First-principles data

With r²SCAN, we obtain for an O atom (bonded to 1 In, 1 Ga and 1 Zn; to 1 In, 1 Ga and 2 Zn without the defect; 3.17 Å from the defect) at an O vacancy holding two H (charge +2; as one H on metal and a hydroxyl; the missing O was bonded to 2 In and 2 Zn; nearest metals Zn at 1.9 Å, In at 2.2 Å, In at 2.5 Å, Zn at 2.6 Å and Ga at 3.3 Å) in amorphous oxide with a metal composition of In:Ga:Zn = 1:1:2 (remark: not checked against measurements; a learned potential made the glass; without the cell's charged background, about 0.2 eV higher per unit of positive charge; with the core hole its sign may differ) an initial-state O 1s binding-energy shift (relative to its element's mean in the defect-free film) of 0.30 eV and an initial-state O 1s binding-energy shift (relative to the same atom without the defect) of -0.17 eV.

With r²SCAN, we obtain for an O atom (bonded to 1 In and 2 Ga; to 2 In and 2 Ga without the defect; 3.08 Å from the defect) at an O vacancy holding one H (charge -1; as H on metal; the missing O was bonded to 1 In and 2 Zn; nearest metals Zn at 1.7 Å, Zn at 1.9 Å, In at 2.3 Å, Ga at 3.3 Å and Ga at 3.7 Å) in amorphous oxide with a metal composition of In:Ga:Zn = 1:2:1 (remark: not checked against measurements; a learned potential made the glass; metals trap two of the electrons, and in HSE06 such forms are almost never as stable as charge +1; without the cell's charged background, about 0.2 eV higher per unit of positive charge; with the core hole its sign may differ) an initial-state O 1s binding-energy shift (relative to its element's mean in the defect-free film) of 0.03 eV and an initial-state O 1s binding-energy shift (relative to the same atom without the defect) of -0.09 eV.

Calculations on an O atom (bonded to 4 In; to 3 In without the defect; 3.28 Å from the defect) at an O vacancy (charge 0; the missing O was bonded to 4 In; nearest metals In at 1.8 Å, In at 2.1 Å, In at 2.2 Å, In at 2.8 Å and In at 3.5 Å) in amorphous oxide with a metal composition of In:Ga:Zn = 4:1:1 with r²SCAN (remark: not checked against measurements; a learned potential made the glass; includes a lasting rearrangement of the glass; with the core hole its sign may differ) yield an initial-state O 1s binding-energy shift (relative to its element's mean in the defect-free film) of -0.10 eV and an initial-state O 1s binding-energy shift (relative to the same atom without the defect) of 0.02 eV.

Calculations on an O atom (bonded to 2 In and 2 Zn; 3.88 Å from the defect) at an O vacancy with one H 4.0 Å away (charge -1; as H on metal; the missing O was bonded to 4 Zn; the metals nearest to the vacant site are In at 1.9 Å, Zn at 2.0 Å, Zn at 2.0 Å, Zn at 2.0 Å and In at 3.2 Å) in a-InZnO (In:Zn = 1:5) with r²SCAN (remark: not checked against measurements; a learned potential made the glass; it may ionize in a larger cell; metals trap two of the electrons, and in HSE06 such forms are almost never as stable as charge +1; without the cell's charged background, about 0.2 eV higher per unit of positive charge; with the core hole its sign may differ) yield an initial-state O 1s binding-energy shift (relative to its element's mean in the defect-free film) of 0.32 eV and an initial-state O 1s binding-energy shift (relative to the same atom without the defect) of -0.21 eV.

With r²SCAN, we obtain for an O atom (bonded to 1 In, 1 Ga and 1 Zn; 2.78 Å from the defect) at an O vacancy holding two H (charge 0; as two H on metals; the missing O was bonded to 4 In; nearest metals In at 2.1 Å, In at 2.2 Å, In at 2.5 Å, In at 2.5 Å and Ga at 3.6 Å) in amorphous In-Ga-Zn oxide (In:Ga:Zn = 3:1:2) (remark: not checked against measurements; a learned potential made the glass; with the core hole its sign may differ) an initial-state O 1s binding-energy shift (relative to its element's mean in the defect-free film) of -0.23 eV and an initial-state O 1s binding-energy shift (relative to the same atom without the defect) of 0.05 eV.

With r²SCAN, we obtain for an O atom (bonded to 1 In, 1 Ga and 2 Zn; 2.81 Å from the defect) at two interstitial H from a split H2 (charge 0; as one H on metal and a hydroxyl; the metals nearest to either H are Zn at 1.7 Å, In at 2.1 Å, Zn at 2.5 Å, Zn at 2.5 Å and In at 2.7 Å) in amorphous InGaZnO₄ quenched at 270 K/ps (remark: not checked against measurements; a learned potential made the glass; with the core hole its sign may differ) an initial-state O 1s binding-energy shift (relative to its element's mean in the defect-free film) of -0.09 eV and an initial-state O 1s binding-energy shift (relative to the same atom without the defect) of -0.07 eV.

Calculations on an O atom (bonded to 1 In, 1 Ga and 1 Zn; to 2 In, 1 Ga and 1 Zn without the defect; 3.30 Å from the defect) at interstitial H (charge -1; as a hydroxyl; nearest metals Zn at 2.3 Å, Zn at 2.4 Å, In at 2.4 Å, Zn at 2.5 Å and Ga at 3.3 Å) in amorphous oxide with a metal composition of In:Ga:Zn = 2:1:2 with r²SCAN (remark: not checked against measurements; a learned potential made the glass; it may ionize in a larger cell; metals trap two of the electrons, and in HSE06 such forms are almost never as stable as charge +1; without the cell's charged background, about 0.2 eV higher per unit of positive charge; with the core hole its sign may differ) yield an initial-state O 1s binding-energy shift (relative to its element's mean in the defect-free film) of 0.15 eV and an initial-state O 1s binding-energy shift (relative to the same atom without the defect) of 0.31 eV.

Calculations on an O atom (bonded to 1 In and 3 Zn; 3.13 Å from the defect) at an O vacancy (charge 0; the missing O was bonded to 3 In and 1 Zn; nearest metals Zn at 1.9 Å, In at 1.9 Å, In at 2.1 Å, In at 2.3 Å and Ga at 3.3 Å) in amorphous In-Ga-Zn oxide (In:Ga:Zn = 2:1:3) with r²SCAN (remark: not checked against measurements; a learned potential made the glass; with the core hole its sign may differ) yield an initial-state O 1s binding-energy shift (relative to its element's mean in the defect-free film) of -0.07 eV and an initial-state O 1s binding-energy shift (relative to the same atom without the defect) of 0.09 eV.

With r²SCAN, we obtain for an O atom (bonded to 1 In and 2 Ga; 3.05 Å from the defect) at interstitial H (charge -1; as a hydroxyl; nearest metals Zn at 2.4 Å, Ga at 2.4 Å, In at 2.7 Å, Zn at 2.8 Å and Zn at 2.8 Å) in amorphous oxide with a metal composition of In:Ga:Zn = 1:3:2 (remark: not checked against measurements; a learned potential made the glass; metals trap two of the electrons, and in HSE06 such forms are almost never as stable as charge +1; without the cell's charged background, about 0.2 eV higher per unit of positive charge; with the core hole its sign may differ) an initial-state O 1s binding-energy shift (relative to its element's mean in the defect-free film) of -0.24 eV and an initial-state O 1s binding-energy shift (relative to the same atom without the defect) of -0.36 eV.

Calculations on an O atom (bonded to 3 In; 2.68 Å from the defect) at interstitial H (charge -1; as H on metal; nearest metals In at 1.7 Å, Ga at 2.6 Å, In at 2.7 Å, Ga at 2.8 Å and Zn at 2.8 Å) in amorphous oxide with a metal composition of In:Ga:Zn = 1:4:1 with r²SCAN (remark: not checked against measurements; a learned potential made the glass; usually not the lowest form at this charge; without the cell's charged background, about 0.2 eV higher per unit of positive charge; with the core hole its sign may differ) yield an initial-state O 1s binding-energy shift (relative to its element's mean in the defect-free film) of -1.16 eV and an initial-state O 1s binding-energy shift (relative to the same atom without the defect) of -0.46 eV.

With r²SCAN, we obtain for an O atom (bonded to 2 Ga and 1 Zn; 2.95 Å from the defect) at an O vacancy (charge 0; the missing O was bonded to 1 In, 1 Ga and 2 Zn; nearest metals Ga at 1.6 Å, Zn at 1.7 Å, In at 2.1 Å, Zn at 2.6 Å and Ga at 3.3 Å) in amorphous oxide with a metal composition of In:Ga:Zn = 1:1:4 (remark: not checked against measurements; a learned potential made the glass; with the core hole its sign may differ) an initial-state O 1s binding-energy shift (relative to its element's mean in the defect-free film) of -0.26 eV and an initial-state O 1s binding-energy shift (relative to the same atom without the defect) of -0.08 eV.

Calculations on an O atom (bonded to 1 In, 1 Ga and 1 Zn; 2.93 Å from the defect) at an O vacancy holding one H (charge +1; as H on metal; the missing O was bonded to 2 In and 1 Ga; nearest metals Ga at 1.8 Å, In at 2.5 Å, In at 2.5 Å, Zn at 3.2 Å and In at 3.6 Å) in amorphous oxide with a metal composition of In:Ga:Zn = 5:1:6 with r²SCAN (remark: not checked against measurements; a learned potential made the glass; without the cell's charged background, about 0.2 eV higher per unit of positive charge; with the core hole its sign may differ) yield an initial-state O 1s binding-energy shift (relative to its element's mean in the defect-free film) of -0.11 eV and an initial-state O 1s binding-energy shift (relative to the same atom without the defect) of 0.13 eV.

With r²SCAN, we obtain for an O atom (bonded to 4 In; 2.67 Å from the defect) at interstitial H (charge +1; as a hydroxyl; nearest metals Zn at 2.6 Å, In at 2.6 Å, In at 2.7 Å, In at 2.7 Å and In at 2.8 Å) in amorphous oxide with a metal composition of In:Ga:Zn = 5:1:3 (remark: not checked against measurements; a learned potential made the glass; without the cell's charged background, about 0.2 eV higher per unit of positive charge; with the core hole its sign may differ) an initial-state O 1s binding-energy shift (relative to its element's mean in the defect-free film) of 0.10 eV and an initial-state O 1s binding-energy shift (relative to the same atom without the defect) of 0.24 eV.

Calculations on an O atom (bonded to 3 In and 1 Ga; 3.42 Å from the defect) at interstitial H (charge -1; as a hydroxyl; nearest metals In at 2.4 Å, Ga at 2.4 Å, Ga at 2.5 Å, Ga at 2.8 Å and Ga at 3.1 Å) in amorphous In-Ga oxide (In:Ga = 1:1) with r²SCAN (remark: not checked against measurements; a learned potential made the glass; it may ionize in a larger cell; metals trap two of the electrons, and in HSE06 such forms are almost never as stable as charge +1; without the cell's charged background, about 0.2 eV higher per unit of positive charge; with the core hole its sign may differ) yield an initial-state O 1s binding-energy shift (relative to its element's mean in the defect-free film) of 0.09 eV and an initial-state O 1s binding-energy shift (relative to the same atom without the defect) of 0.30 eV.

Calculations on an O atom (bonded to 1 In and 2 Ga; 2.50 Å from the defect) at an O vacancy holding one H (charge +1; as H on metal; the missing O was bonded to 1 In, 1 Ga and 1 Zn; nearest metals Ga at 1.8 Å, Zn at 1.9 Å, In at 2.3 Å, Ga at 3.2 Å and Ga at 3.5 Å) in amorphous oxide with a metal composition of In:Ga:Zn = 3:2:1 with r²SCAN (remark: not checked against measurements; a learned potential made the glass; without the cell's charged background, about 0.2 eV higher per unit of positive charge; with the core hole its sign may differ) yield an initial-state O 1s binding-energy shift (relative to its element's mean in the defect-free film) of 0.20 eV and an initial-state O 1s binding-energy shift (relative to the same atom without the defect) of 0.00 eV.

With r²SCAN, we obtain for an O atom (bonded to 3 Ga; 2.65 Å from the defect) at an O vacancy holding one H (charge -1; as H on metal; the missing O was bonded to 1 In, 1 Ga and 2 Zn; nearest metals Zn at 1.9 Å, Zn at 2.0 Å, Ga at 2.0 Å, In at 2.2 Å and Zn at 2.8 Å) in amorphous In-Ga-Zn oxide (In:Ga:Zn = 1:3:6) (remark: not checked against measurements; a learned potential made the glass; it may ionize in a larger cell; metals trap two of the electrons, and in HSE06 such forms are almost never as stable as charge +1; without the cell's charged background, about 0.2 eV higher per unit of positive charge; with the core hole its sign may differ) an initial-state O 1s binding-energy shift (relative to its element's mean in the defect-free film) of 0.06 eV and an initial-state O 1s binding-energy shift (relative to the same atom without the defect) of -0.17 eV.

With r²SCAN, we obtain for an O atom (bonded to 3 In and 1 Zn; 2.65 Å from the defect) at an O vacancy holding two H (charge +2; as one H on metal and a hydroxyl; the missing O was bonded to 2 In and 1 Zn; nearest metals Zn at 1.9 Å, In at 2.3 Å, In at 2.5 Å, Zn at 2.7 Å and In at 3.4 Å) in amorphous In-Zn oxide (In:Zn = 5:1) (remark: not checked against measurements; a learned potential made the glass; without the cell's charged background, about 0.2 eV higher per unit of positive charge; with the core hole its sign may differ) an initial-state O 1s binding-energy shift (relative to its element's mean in the defect-free film) of 0.09 eV and an initial-state O 1s binding-energy shift (relative to the same atom without the defect) of 0.06 eV.

Calculations on an O atom (bonded to 1 In and 2 Ga; to 2 In and 2 Ga without the defect; 3.68 Å from the defect) at an O vacancy holding two H (charge +2; as one H on metal and a hydroxyl; the missing O was bonded to 1 In and 2 Ga; nearest metals Ga at 1.8 Å, Ga at 2.0 Å, In at 2.6 Å, In at 3.3 Å and In at 3.3 Å) in a-InGaO (In:Ga = 2:1) with r²SCAN (remark: not checked against measurements; a learned potential made the glass; includes a lasting rearrangement of the glass; without the cell's charged background, about 0.2 eV higher per unit of positive charge; with the core hole its sign may differ) yield an initial-state O 1s binding-energy shift (relative to its element's mean in the defect-free film) of -0.52 eV and an initial-state O 1s binding-energy shift (relative to the same atom without the defect) of -0.29 eV.

With r²SCAN, we obtain for an O atom (bonded to 3 In and 1 Zn; 3.71 Å from the defect) at an O vacancy holding one H (charge +1; as H on metal; the missing O was bonded to 3 In and 1 Zn; nearest metals In at 2.0 Å, Zn at 2.2 Å, In at 2.2 Å, In at 2.7 Å and Zn at 3.3 Å) in a-InZnO (In:Zn = 2:1) (remark: not checked against measurements; a learned potential made the glass; without the cell's charged background, about 0.2 eV higher per unit of positive charge; with the core hole its sign may differ) an initial-state O 1s binding-energy shift (relative to its element's mean in the defect-free film) of 0.47 eV and an initial-state O 1s binding-energy shift (relative to the same atom without the defect) of -0.03 eV.

Calculations on an O atom (neighbours Ga at 1.83 Å (which has 4 O), Ga at 1.85 Å (4 O), Zn at 2.05 Å (4 O)) in amorphous Ga-Zn oxide (Ga:Zn = 1:1) (defect-free, quenched sample 3) with r²SCAN (remark: not checked against measurements; a learned potential made the glass) yield an initial-state O 1s binding-energy shift (relative to its element's mean in the defect-free film) of -0.14 eV.

With r²SCAN, we obtain for an O atom (bonded to 3 Ga; 2.86 Å from the defect) at an O vacancy (charge 0; the missing O was bonded to 1 In and 2 Ga; nearest metals Ga at 1.5 Å, Ga at 1.7 Å, In at 2.2 Å, Ga at 3.5 Å and Ga at 3.6 Å) in a-InGaO (In:Ga = 1:5) (remark: not checked against measurements; a learned potential made the glass; with the core hole its sign may differ) an initial-state O 1s binding-energy shift (relative to its element's mean in the defect-free film) of 0.05 eV and an initial-state O 1s binding-energy shift (relative to the same atom without the defect) of -0.15 eV.

With r²SCAN, we obtain for an O atom (bonded to 2 In and 1 Ga; 3.36 Å from the defect) at interstitial H (charge -1; as a hydroxyl; nearest metals Ga at 2.3 Å, In at 2.6 Å, In at 2.8 Å, Ga at 3.0 Å and In at 3.3 Å) in a-InGaO (In:Ga = 3:1) (remark: not checked against measurements; a learned potential made the glass; the structure isn't a minimum in HSE06; it may ionize in a larger cell; metals trap two of the electrons, and in HSE06 such forms are almost never as stable as charge +1; includes a lasting rearrangement of the glass; without the cell's charged background, about 0.2 eV higher per unit of positive charge; with the core hole its sign may differ) an initial-state O 1s binding-energy shift (relative to its element's mean in the defect-free film) of -0.02 eV and an initial-state O 1s binding-energy shift (relative to the same atom without the defect) of 0.11 eV.

With r²SCAN, we obtain for an O atom (bonded to 2 In and 2 Ga; 2.63 Å from the defect) at an O vacancy with one H 2.1 Å away (charge -1; as H on metal; the missing O was bonded to 1 In and 2 Ga; the metals nearest to the vacant site are Ga at 1.6 Å, Ga at 1.6 Å, In at 2.3 Å, Ga at 3.5 Å and Ga at 3.8 Å) in amorphous In-Ga-Zn oxide (In:Ga:Zn = 2:3:1) (remark: not checked against measurements; a learned potential made the glass; metals trap two of the electrons, and in HSE06 such forms are almost never as stable as charge +1; without the cell's charged background, about 0.2 eV higher per unit of positive charge; with the core hole its sign may differ) an initial-state O 1s binding-energy shift (relative to its element's mean in the defect-free film) of 0.21 eV and an initial-state O 1s binding-energy shift (relative to the same atom without the defect) of -0.24 eV.

Calculations on an O atom (bonded to 3 Ga; 2.40 Å from the defect) at an O vacancy (charge +2; the missing O was bonded to 3 Ga; nearest metals Ga at 1.9 Å, Ga at 2.6 Å, Ga at 2.8 Å, Ga at 3.0 Å and Ga at 3.0 Å) in amorphous Ga-Zn oxide (Ga:Zn = 5:1) with r²SCAN (remark: not checked against measurements; a learned potential made the glass; includes a lasting rearrangement of the glass; without the cell's charged background, about 0.2 eV higher per unit of positive charge; with the core hole its sign may differ) yield an initial-state O 1s binding-energy shift (relative to its element's mean in the defect-free film) of -0.03 eV and an initial-state O 1s binding-energy shift (relative to the same atom without the defect) of -0.01 eV.